First-principles data

reaction Al(N(CH3)2)(C2H5)2* → Al(N(CH3)2)(C2H5)* + C2H5* on Al/Sc-terminated Al3Sc(111)
functional: harmonic transition-state theory on optB88-vdW//rev-vdW-DF2
remark: the same calculation in rev-vdW-DF2 missed its lab check on barriers
log₁₀ of the forward rate constant k_f (s⁻¹) at 200 °C: 7.4
log₁₀ of the forward rate constant k_f (s⁻¹) at 300 °C: 8.4
log₁₀ of the forward rate constant k_f (s⁻¹) at 400 °C: 9.0
300 °C reverse rate constant per site at unit coverages, log10(k/s⁻¹): 7.1
log10 of the reaction probability per incident gas molecule at 300 °C: 0.0

NO adsorbed on α-cristobalite SiO2(101) with 4.9 single silanols per nm², coverage 0.61 per nm², intact
functional: r²SCAN+rVV10
adsorbate net charge from Bader analysis: 0.01 e
VL shift upon adsorption: -0.10 eV
absolute Hirshfeld spin moment of the adsorbate: 0.97 μ_B

amorphous InZnO_x (In/Zn = 1/2), O atom (bonded to 2 In and 2 Zn at 1.89 to 2.30 Å), defect-free, quenched sample 2
functional: LAK on r²SCAN geometries
remark: such values missed their lab check; a learned potential made the glass
nuclear quadrupole coupling constant C_Q of ¹⁷O: -1.85 MHz

Cu_i in amorphous AlN, mean over cells' lowest sites
functional: PBEsol on r²SCAN geometries
remark: not checked against measurements; a learned potential made the glass; a charge between them is left out, as it didn't stay on the guest
(+/−) transition level above the valence band: 1.76 eV

gas-phase ion-pair formation e⁻ + GaMe2(nPr) → GaMe2⁺ + nPr⁻ + e⁻
functional: ωB97M-V//ωB97X-D3(BJ)
remark: not checked against measurements
thermochemical onset at 0 K: 9.01 eV

one added water molecule (whole or as two hydroxyls) in amorphous In-Ga oxide (In:Ga = 2:1), at a site beside a void where it rests at charge 0 as two hydroxyls, with O bonded to Ga at 1.86 Å, In at 2.16 Å, and O bonded to Ga at 1.87 Å, In at 2.17 Å
functional: HSE06 (relaxed in HSE06)
remark: a learned potential made the glass; not checked against measurements, and a related check on crystals missed; one site in one model
E(2 OH) − E(intact molecule): -0.73 eV

stack of Al2O3 on Al0.25Ga0.75N(0001), interface 1, the Ga face, (0001), of Al0.25Ga0.75N against Al2O3
functional: DFT (r2SCAN)
remark: one small model of the interface; the same calculation in HSE06 missed its lab check
ΔE_V = E_V(Al₀.₂₅Ga₀.₇₅N) − E_V(a-Al₂O₃): -0.03 eV
E_CBM(a-Al₂O₃) − E_CBM(Al₀.₂₅Ga₀.₇₅N): 1.51 eV

gaseous CrI, name: chromium monoiodide
functional: B2GP-PLYP-D3(BJ)//ωB97X-D3(BJ)
remark: not checked against measurements; a ground state's spin is unsure; probably a little low, as the bonds to iodine come out too short
anion VDE: 1.37 eV